Q: What does BEEF-vdW give for Hg_Al (next to 8 Al and 4 Nb) in Ti2TaNbAl12 (No. 123) (dopant: Hg, 8.33%)?
A: The density of states within about 0.4 eV of the Fermi level is 0.430 states/eV per atom.

Task: estimate the LDA result for O_i× in MgCu6O8 (No. 225) (simulation box of 30 atoms).
Answer: density of states within about 0.4 eV of the Fermi level 0.521 states/eV per atom